| Crystal | System | Method | Remark | Result |
|---|---|---|---|---|
| antipolar Pbca-ZrO₂ with 12.5% of the host cations replaced by aluminum and 3.12% of the oxygen sites left vacant to compensate | lattice-matched to the polar phase's (111) plane under +2% biaxial strain, own minimum-energy orientation, cation disorder from a single Zr₂₈Al₄O₆₂ SQS | r²SCAN+rVV10 | not checked against measurements; the antipolar phase is strongly distorted | shortest lattice parameter of the pseudocubic cell 5.084 Å; bpc (apc ≤ bpc ≤ cpc) 5.117 Å; long-axis lattice parameter of the pseudocubic cell 5.164 Å |
| amorphous Ga-Zn oxide (Ga:Zn = 1:2) | Zn atom (bonded to 4 O; 3.81 Å from the defect) at an O vacancy holding two H (charge 0; as two H on metals; the missing O was bonded to 2 Ga and 1 Zn; nearest metals Zn at 1.7 Å, Ga at 2.3 Å, Ga at 2.3 Å, Zn at 3.4 Å and Ga at 3.4 Å) | r²SCAN | not checked against measurements; a learned potential made the glass; with the core hole its sign may differ | Zn 1s binding energy shift in the initial-state approximation, relative to the Zn mean in the pristine film 0.10 eV; defect-induced initial-state shift in the Zn 1s binding energy of the same atom 0.03 eV |
| m-ZrO₂ | C_O-Si_Zr pair, charge -1, spin 1/2, on the O site with 4 Zr at a mean 2.21 Å, about C1 symmetry, nucleus: O with 3 Zr at 2.04 to 2.17 Å, 3.12 Å from the atom with the most spin | HSE | this charge is never the stable one | ¹⁷O HFC principal value Aii (lowest in magnitude) -3.56 MHz; principal component of A(¹⁷O) with the second-largest magnitude -3.63 MHz; largest-magnitude principal value of the ¹⁷O hyperfine tensor -12.8 MHz; A_iso^core(¹⁷O) 2.33 MHz |
| B impurity at the bcc W Σ5 (310)[001] symmetric tilt GB | solute coverage 1.26 atoms/nm² | GGA-PBEsol | the same calculation in r2SCAN missed its lab check | lowest segregation energy E_seg,min with respect to the most stable solute site in bulk W (negative if bound) -4.24 eV |
| (101) surface of α-cristobalite SiO₂ with a single-silanol density of 4.9 nm⁻² | C atom (in a molecule with no bond to the surface; bonded to H and 2 C; one of 2 alike) of intact adsorbed Pd(acac)2, adsorption density 0.61 nm⁻² | HSE06 ΔSCF on r²SCAN+rVV10 geometries | not checked against measurements | core-level C 1s binding-energy shift (relative to C bonded to H and 2 C in gaseous Pd(acac)2) 0.49 eV |
| bare non-crystalline HfO₂ | O atom (in CH3O; bonded to C, and to Hf of the surface) of reacted MeOH (split into CH3O (on Hf) and H (on O)), adsorption density 0.84 nm⁻² | r²SCAN on r²SCAN+rVV10 geometries | one small patch, and a learned potential made the glass; other products may be lower | ground-state QTAIM charge of O -1.21 e; net Bader charge of the core-ionized oxygen atom, core-hole charge included -0.70 e; change in adsorbate Bader electron population from the ground state to the core-hole state (overestimates electron transfer) 0.30 |
| an α-In2Se3-type monolayer of AlInSe3 (Se-Al-Se-In-Se from the bottom) | the polar form is the one with its fourfold metal below, in a form with sixfold metals and the middle anion centred (AbCaB), on the polar form's lattice | LDA | not checked against measurements | energy relative to the polar phase 133.20 meV per 5-atom cell |
| In-Ga-Zn oxide (amorphous, 3:2:1 metal atomic ratio) | O atom (bonded to 3 In and 1 Ga at 1.88 to 2.35 Å), non-defective cell, melt-quench realization 6 | HSE06 on r²SCAN geometries | such values missed their lab check; a learned potential made the glass | nuclear quadrupole coupling constant C_Q of ¹⁷O 2.78 MHz |
| dimerized Ge(100) slab (2×1 reconstruction, one terminal H per dimer atom) | band of the Ge-Si stretch of Si bonded to three C and Ge (one mode per cell) at the reacting site after the step Ge-H* + SiMe3(NMe2) → Ge-SiMe3* + HNMe2, cell area 1.3 nm² | GGA-PBEsol | the product may have lower forms | harmonic vibrational wavenumber ν̃ 328 1/cm |
| substitutional N on the O site in amorphous Ga-Zn-O (Ga:Zn = 5:1) | charge state 0, bonded neighbors of N: Ga (1.85 Å), Ga (1.94 Å), Zn (1.98 Å) | r²SCAN | a learned potential made the glass | q_Bader of that N -1.18 e |
| (100) surface of TiN, initially bare, with 16.8 hydrogen atoms added per square nanometer | recoil ejection of NH3 from the surface, COM kick to NH₃ along the outward normal, 1 N-Ti bond to slab, group's N at depth 0.49 Å from topmost atom, A_cell = 0.71 nm², T = 0 K | r²SCAN | - | pre-recoil N–Ti bond distance between the kicked species and the surface 2.21 Å; average intra-group N-H bond length before the kick 1.02 Å; total Bader charge of the group before recoil 0.05 e; net atomic charge from Bader analysis of the N atom about to be kicked -1.36 e; average net atomic charge (Bader) per Ti atom bonded to it before the recoil is applied 1.76 e |
| hydroxylated α-Al₂O₃(0001) surface with 15.3 bridging OH groups per nm² | band of the bend of OH bonded to two Al (mixed with the bend of OH bonded to two Al and Hf; the 3rd highest in wavenumber of 3 such; one mode per cell) at the reacting site before the step O-H* + (O)2HfCl2* → (O)3HfCl* + HCl (earlier: HfCl4 binds at O-H and loses Cl as HCl, then the grafted group loses Cl as HCl to another O-H), cell area 1.4 nm² | rev-vdW-DF2 | not checked against measurements | IR band intensity per simulation cell (electric field along the surface normal) 2.2 km/mol |
| Ni(CH₂CHCH₂)* on Al-terminated Ni₂Al₃(10-11) | - | rev-vdW-DF2 | - | q_ads (Bader) -2.06 e; ΔΦ upon adsorption (1 adsorbate per 1.21 nm²) -0.07 eV; highest adsorbate normal-mode frequency (harmonic approximation) 3128 1/cm |
| substitutional I at the Ni site 3.3 Å below the Ni/Si-terminated NiSi(010) surface | unit cell with b < a < c | r²SCAN+rVV10 on rescaled rev-vdW-DF2 geometries | the same calculation in rev-vdW-DF2 missed its lab check on pure metals; metastable, as a structure with a displaced host atom lies over 1 eV lower; reference state: metastable, as a structure with a displaced host atom lies lower | E_seg (vs. equivalent site 5.0 Å deep, negative when this site is preferred) -0.35 eV |
| Mo₅Si₃(110), Si-terminated: cyclo[CCCHCHCHCH]* → CCHCHCHCHC* | - | RPBE//rev-vdW-DF2 | - | barrier height from the adsorbed reactant to the transition state 1.77 eV |
| AlN(0001) with 0.75 ML F (three per four top-layer Al atoms) | recoil ejection of AlF from the surface, outward-normal kick to the whole AlF group incl. shared ligands, 3 Al-N, 1 Al-F and 1 F-Al bonds to the surface, Al 1.69 Å below the highest atom, 1.00 nm² cell, 0 K, one trajectory, 13.12 eV recoil, departing fragment = kicked atoms plus ligands that stayed on them, minus any that broke away | r²SCAN molecular dynamics | - | retarding force on the leaving fragment at 7.43 fs 6.39 eV/Å; retarding force on the leaving fragment at 15.93 fs 6.95 eV/Å; retarding force on the leaving fragment at 26.05 fs 5.41 eV/Å; retarding force on the leaving fragment at 38.9 fs 4.12 eV/Å; retarding force on the leaving fragment at 60.97 fs 1.07 eV/Å; retarding force on the leaving fragment at 90.71 fs -0.45 eV/Å |
| rhombohedral BaTiO₃ | vanadium incorporated on the titanium sublattice | HSE | - | closest vanadium–oxygen distance, charge state -2 2.11 Å; displacement of V from the lattice site in charge state -2 0.17 Å; closest vanadium–oxygen distance, charge state -3 2.12 Å; displacement of V from the lattice site in charge state -3 0.15 Å |
| clean (0001)-oriented ruthenium surface | one impact of a neutral 25 eV O atom, at normal incidence, aiming point 0.1 Å from the highest Ru atom, line of incidence 0.10 Å from surface Ru and 1.48 Å from Ru at a depth of 2.0 Å, substrate at 0 K, depths relative to the highest substrate atom, positive into the substrate | r²SCAN molecular dynamics | the pseudopotentials make the closest collision's repulsion too high; one trajectory, not a mean | slab kinetic energy at 22.3 fs 9.36 eV; slab kinetic energy at 67.6 fs 3.60 eV; slab kinetic energy at 109.6 fs 3.61 eV |
| hafnon (HfSiO₄) | P_Si-Vac_Si pair, q = 0, S = 1/2, approximately C1 symmetry | DD-PBE0 on HSE06 geometries | - | total net spin on hafnium atoms 0.00 electrons; total net spin on oxygen atoms 1.00 electrons; total net spin on phosphorus atoms 0.00 electrons; total net spin on silicon atoms 0.00 electrons |
| first transition state in the aqueous cleavage of the Si-O bond of Si(CH2OH)(OH)2-OSiH3 (a cluster model of a low-k film or a silane's monolayer) by HF with H3O⁺ | 3 further explicit waters, etchant at 1 mol/L, its parts already together, associative path; at this point: Si-F forms and H transfer | ωB97M-V/SMD//B3LYP-D4 | - | Wiberg index of the scissile Si–O bond to the leaving group 0.65; IAO charge on the central Si atom 1.80 e; q_IAO(leaving O) -1.02 e; Wiberg bond index of the forming Si–F bond 0.20 |
| WO₃(001) (monoclinic phase, bare surface) | etch step SF4(g) → F (on 1 W) + SF3 (on 1 O) (SF4 breaking its S-F bond), 1.08 nm² surface cell | HSE06-D3(BJ)//r²SCAN+rVV10 | not checked against measurements; a higher saddle may lie on the way | activation energy from the adsorbed state 1.60 eV; transition-state energy relative to the separated reactants 0.93 eV; activation energy of the reverse reaction 0.88 eV; overall barrier height, max(Ej − Ei) for state j after state i 1.60 eV |
| an In dangling bond (backed by two As and two O) near the interface of Al2O3 on In-terminated InAs(001) | 1.0 Å into the InAs from interface 1, the upper cation-terminated (001) face of InAs against Al2O3, total charge +1, reaction: In-H + H on an anion → bare In + H2 | HSE | one path at one site in one model; may include a change elsewhere in the stack; the reactants have a lower arrangement; not checked against measurements | activation barrier in the forward direction 0.03 eV; ΔE_rxn -0.99 eV |
| dissociation of adsorbed CHC into C2* and H* on Al-terminated NiAl(100) | - | rev-vdW-DF2 | this method missed its lab check | barrier height from the adsorbed reactant to the transition state 1.21 eV |
| bare wurtzite ZnO(10-10) | C atom (in CHO2; bonded to H and 2 O) of reacted HCOOH (split into CHO2 (on Zn) and H (on O)), coverage 0.75 per nm² | r²SCAN ΔSCF on r²SCAN+rVV10 geometries | not checked against measurements; other products may be lower | ΔBE_i(C 1s) vs. gas-phase HCOOH, C bonded to H and 2 O 0.05 eV |